Computed values

We ran PBEsol ΔSCF on r²SCAN+rVV10 geometries on a Si atom (in SiH3; bonded to 3 H, and to Cl of the surface) of reacted Si2H6 (split into SiH3 (on Si) and ClH3Si (with Cl from the slab, with no bond to the surface)) on Si(111), with one Cl on each top Si atom (coverage 0.87 per nm²) (remark: its lab check passed, but had no case like this; other products may be lower) and found that its binding energy Eb of the silicon 2p3/2 level with respect to the vacuum level of the surface without adsorbates (calibrated to one measured line) is 106.92 eV and its Si 2p3/2 CLS relative to the substrate component is 1.78 eV.

We ran r²SCAN ΔSCF on r²SCAN+rVV10 geometries on a Si atom (bonded to 2 F, and to 3 Mo of the surface) of intact adsorbed SiF2 on bare Mo(110) slab (at a coverage of 0.89/nm²) (remark: its lab check passed, but had no case like this) and found that its Si 2p3/2 core-level binding energy relative to EF (calibrated against one experimental peak) is 100.45 eV.

We ran PBEsol ΔSCF on r²SCAN+rVV10 geometries on a Si atom (bonded to 4 Cl, and to O of the surface) of intact adsorbed SiCl4 on hydroxylated anatase TiO2(001), with 4.7 terminal OH per nm² (coverage 0.78 per nm²) (remark: its lab check passed, but had no case like this; the real surface's full reconstruction is left out) and found that its binding energy Eb of the silicon 2p3/2 level with respect to the vacuum level of the surface without adsorbates (calibrated to one measured line) is 108.49 eV.

We ran HSE06 ΔSCF on r²SCAN+rVV10 geometries on a Si atom (in SiH3; bonded to 3 H, and to O of the surface) of reacted SiH3Cl (split into SiH3 (on O) and Cl (on Zr)) on bare (-111) surface of monoclinic ZrO2 (at a coverage of 0.75/nm²) (remark: its lab check passed, but had no case like this; other products may be lower) and found that its binding energy Eb of the silicon 2p3/2 level with respect to the vacuum level of the surface without adsorbates (calibrated to one measured line) is 106.43 eV.

When a Si atom (in Cl5Si2; bonded to 2 Cl and Si, and to O of the surface) of the adsorbed product of the step O-H* + Si2Cl6 → O-Si(SiCl3)Cl2* + HCl (SiCl3 = trichlorosilyl) on amorphous Al2O3 with 7.2 OH per nm² (coverage 0.90 per nm²) is calculated with PBEsol ΔSCF on r²SCAN+rVV10 geometries (remark: its lab check passed, but had no case like this; one small patch, and a learned potential made the glass; the surface is metastable, as it has a lower form; the product may have lower forms), the binding energy Eb of the silicon 2p3/2 level with respect to the vacuum level of the surface without adsorbates (calibrated to one measured line) is 107.16 eV.

When a Si atom (in C4H12NOSi; bonded to H, O and N, and to O of the surface) of the adsorbed product of the step O-SiH2(NHtBu)* + OH → O-SiH(NHtBu)(OH)* + H (earlier: SiH2(NHtBu)2 binds at O-H and loses NHtBu as tBuNH2) on (101) surface of α-cristobalite SiO2 with a single-silanol density of 4.9 nm⁻² (at a coverage of 0.61/nm²) is calculated with r²SCAN ΔSCF on r²SCAN+rVV10 geometries (remark: its lab check passed, but had no case like this; the product may have lower forms), the binding energy Eb of the silicon 2p3/2 level with respect to the vacuum level of the surface without adsorbates (calibrated to one measured line) is 107.69 eV, the Si 2p3/2 CLS relative to the substrate component is -0.96 eV, the initial-state part of BE(Si 2p3/2) − BE(substrate Si 2p3/2) is -0.89 eV and the screening component of the substrate-referenced silicon 2p3/2 binding-energy shift is -0.07 eV.

We ran RPBE ΔSCF on r²SCAN+rVV10 geometries on a Si atom (bonded to 2 F, and to 3 Cu of the surface) of intact adsorbed SiF2 on bare Cu(111) slab (at a coverage of 1.14/nm²) (remark: its lab check passed, but had no case like this) and found that its Si 2p3/2 core-level binding energy relative to EF (calibrated against one experimental peak) is 100.87 eV.

When a Si atom (bonded to 2 Cl, and to 2 Si of the surface) of intact adsorbed SiCl2 on pristine (010) facet of Pnma NiSi (smallest lattice constant b) (at a coverage of 0.89/nm²) is calculated with PBEsol ΔSCF on r²SCAN+rVV10 geometries (remark: its lab check passed, but had no case like this; the thin slab distorts; the surface is metastable, as it has a lower form; at best metastable, as a reacted form is lower), the Si 2p3/2 core-level binding energy relative to EF (calibrated against one experimental peak) is 100.76 eV and the Si 2p3/2 CLS relative to the substrate component is 0.99 eV.

We ran HSE06 ΔSCF on r²SCAN+rVV10 geometries on a Si atom (bonded to 4 F, and to O of the surface) of intact adsorbed SiF4 on monoclinic HfO2(001) hydroxylated to 7.6 bridged OH groups/nm² (at a coverage of 0.95/nm²) (remark: its lab check passed, but had no case like this) and found that its binding energy Eb of the silicon 2p3/2 level with respect to the vacuum level of the surface without adsorbates (calibrated to one measured line) is 108.84 eV.

We ran r²SCAN ΔSCF on r²SCAN+rVV10 geometries on a surface Si atom (bonded to 2 Si and Ge, and to In of the adsorbate; level with the adsorbate-free surface's top heavy atom) beside the adsorbed product of the step Si-H* + InMe3 → Si-InMe2* + CH4 on Si0.5Ge0.5(100)-(2×1):H with one H per dimer atom (at a coverage of 0.82/nm²) (remark: its lab check passed, but had no case like this; one random arrangement of the alloy; the product may have lower forms) and found that its binding energy Eb of the silicon 2p3/2 level with respect to the vacuum level of the surface without adsorbates (calibrated to one measured line) is 103.73 eV, its Si 2p3/2 CLS relative to the substrate component is -0.22 eV, its initial-state part of BE(Si 2p3/2) − BE(substrate Si 2p3/2) is -0.27 eV and its screening component of the substrate-referenced silicon 2p3/2 binding-energy shift is 0.05 eV.

We ran PBEsol ΔSCF on r²SCAN+rVV10 geometries on a surface Si atom (bonded to 3 N, and to F of the adsorbate; 0.2 Å below the adsorbate-free surface's top heavy atom; Si-N 1.68 to 1.75 Å, Si-adsorbate F 1.57 Å; one of 3 alike) beside reacted SF6 (split into F2S (on N) and 4 × F (on Si)) on clean (0001) surface of β-Si3N4 (at a coverage of 0.67/nm²) (remark: its lab check passed, but had no case like this; the surface is metastable, as it has a lower form; other products may be lower) and found that its binding energy Eb of the silicon 2p3/2 level with respect to the vacuum level of the surface without adsorbates (calibrated to one measured line) is 107.25 eV and its Si 2p3/2 CLS relative to the substrate component is 0.52 eV.

We ran PBEsol ΔSCF on r²SCAN+rVV10 geometries on a Si atom (bonded to 2 H and 2 N, and to N of the surface) of intact adsorbed SiH2(NHtBu)2 on distorted form of the adsorbate-free c-TaN(100) surface (at a coverage of 0.65/nm²) (remark: its lab check passed, but had no case like this; the thin slab distorts; the surface is metastable, as it has a lower form; the slab is probably too thin, so it may be 0.4 eV off) and found that its Si 2p3/2 core-level binding energy relative to EF (calibrated against one experimental peak) is 102.20 eV.

We ran RPBE ΔSCF on r²SCAN+rVV10 geometries on a Si atom (in a molecule with no bond to the surface; bonded to N and 3 C) of intact adsorbed trimethyl(pyrrolidino)silane on Ru(0001) with 1 ML of H in fcc sites (at a coverage of 0.99/nm²) (remark: its lab check passed, but had no case like this; the hole is probably overscreened in this small cell) and found that its Si 2p3/2 core-level binding energy relative to EF (calibrated against one experimental peak) is 100.15 eV.

When a surface Si atom (bonded to Si and 4 Ti, and to Ti of the adsorbate; level with the adsorbate-free surface's top heavy atom; one of 2 alike) beside intact adsorbed Ti(NMe2)4 on clean C54-TiSi2(001) (at a coverage of 0.64/nm²) is calculated with r²SCAN ΔSCF on r²SCAN+rVV10 geometries (remark: its lab check passed, but had no case like this; the thin slab distorts; the surface is metastable, as it has a lower form; partly dissociated, with a bond stretched by over 18%), the Si 2p3/2 core-level binding energy relative to EF (calibrated against one experimental peak) is 98.97 eV, the Si 2p3/2 CLS relative to the substrate component is 0.00 eV, the initial-state part of BE(Si 2p3/2) − BE(substrate Si 2p3/2) is 0.11 eV and the screening component of the substrate-referenced silicon 2p3/2 binding-energy shift is -0.11 eV.

We ran r²SCAN ΔSCF on r²SCAN+rVV10 geometries on a Si atom (in F3Si; bonded to 3 F, and to Ta of the surface) of reacted SiF4 (split into F3Si (on Ta) and F (on Ta)) on bare Ta(110) slab (at a coverage of 0.81/nm²) (remark: its lab check passed, but had no case like this; other products may be lower) and found that its Si 2p3/2 core-level binding energy relative to EF (calibrated against one experimental peak) is 101.74 eV.

When a Si atom (in SiH2; bonded to 2 H, and to 2 O of the surface) of reacted SiH2I2 (split into SiH2 (on O) and 2 × I (on Ga)) on bare β-Ga2O3(010) (coverage 0.73 per nm²) is calculated with PBEsol ΔSCF on r²SCAN+rVV10 geometries (remark: its lab check passed, but had no case like this; the surface is metastable, as it has a lower form; other products may be lower), the binding energy Eb of the silicon 2p3/2 level with respect to the vacuum level of the surface without adsorbates (calibrated to one measured line) is 107.80 eV.

We ran PBEsol ΔSCF on r²SCAN+rVV10 geometries on a Si atom (in a molecule with no bond to the surface; bonded to 3 H and N) of intact adsorbed SiH3(NiPr2) on bare Ir(111) slab (at a coverage of 0.98/nm²) (remark: its lab check passed, but had no case like this; at best metastable, as a reacted form is lower; the hole is probably overscreened in this small cell) and found that its Si 2p3/2 core-level binding energy relative to EF (calibrated against one experimental peak) is 100.47 eV.

When a Si atom (in SiH; bonded to H, and to 3 Pt of the surface) of reacted SiH2I2 (split into SiH (on Pt), H (on Pt) and 2 × I (on Pt)) on bare Pt(111) slab (at a coverage of 0.94/nm²) is calculated with PBEsol ΔSCF on r²SCAN+rVV10 geometries (remark: its lab check passed, but had no case like this; other products may be lower), the Si 2p3/2 core-level binding energy relative to EF (calibrated against one experimental peak) is 99.73 eV.

We ran HSE06 ΔSCF on r²SCAN+rVV10 geometries on a Si atom (in C6H16NSi; bonded to 2 H and N, and to N of the surface) of reacted SiH3(NiPr2) (split into C6H16NSi (on Al and N) and H (on Al)) on bare AlN(10-10) (coverage 1.08 per nm²) (remark: its lab check passed, but had no case like this; other products may be lower) and found that its binding energy Eb of the silicon 2p3/2 level with respect to the vacuum level of the surface without adsorbates (calibrated to one measured line) is 106.49 eV.

When a Si atom (in Cl2HSi; bonded to H and 2 Cl, and to O of the surface) of reacted SiHCl3 (split into Cl2HSi (on La and O) and Cl (on La)) on clean h-La2O3(0001) surface (at a coverage of 0.83/nm²) is calculated with PBEsol ΔSCF on r²SCAN+rVV10 geometries (remark: its lab check passed, but had no case like this; other products may be lower; a little less sure, as it converged slowly), the binding energy Eb of the silicon 2p3/2 level with respect to the vacuum level of the surface without adsorbates (calibrated to one measured line) is 107.10 eV.

When a surface Si atom (bonded to 2 O and N, and to C of the adsorbate; 1.7 Å below the adsorbate-free surface's top heavy atom) beside reacted CO (turned into CH2NO (with NH2 from the slab, on Si)) on amorphous Si2N2O slab with 1.7 NH2/nm², 3.4 OH/nm² and 3.4 NH/nm² on its surface (at a coverage of 0.85/nm²) is calculated with HSE06 ΔSCF on r²SCAN+rVV10 geometries (remark: its lab check passed, but had no case like this; one small patch, and a learned potential made the glass; the surface is metastable, as it has a lower form; other products may be lower), the binding energy Eb of the silicon 2p3/2 level with respect to the vacuum level of the surface without adsorbates (calibrated to one measured line) is 106.94 eV and the Si 2p3/2 CLS relative to the substrate component is 0.24 eV.

When a Si atom (bonded to 3 H and N, and to O of the surface) of intact adsorbed SiH3(NMe2) on MgO(100) (clean surface) (at a coverage of 0.71/nm²) is calculated with PBEsol ΔSCF on r²SCAN+rVV10 geometries (remark: its lab check passed, but had no case like this), the binding energy Eb of the silicon 2p3/2 level with respect to the vacuum level of the surface without adsorbates (calibrated to one measured line) is 105.26 eV.

When a Si atom (in Cl2HSi; bonded to H and 2 Cl, and to P of the surface) of reacted SiHCl3 (split into Cl2HSi (on P) and Cl (on In)) on InP(110) (clean surface) (at a coverage of 0.68/nm²) is calculated with HSE06 ΔSCF on r²SCAN+rVV10 geometries (remark: its lab check passed, but had no case like this; other products may be lower), the binding energy Eb of the silicon 2p3/2 level with respect to the vacuum level of the surface without adsorbates (calibrated to one measured line) is 107.34 eV.

We ran r²SCAN ΔSCF on r²SCAN+rVV10 geometries on a Si atom (in Cl3Si; bonded to 3 Cl, and to O of the surface) of the adsorbed product of the step O-H* + SiCl4 → O-SiCl3* + HCl on hydroxylated wurtzite ZnO(10-10) with 3.0 terminal OH, 3.0 bridging OH and 3.0 H2O per nm² (at a coverage of 0.75/nm²) (remark: its lab check passed, but had no case like this; the product may have lower forms) and found that its binding energy Eb of the silicon 2p3/2 level with respect to the vacuum level of the surface without adsorbates (calibrated to one measured line) is 107.85 eV.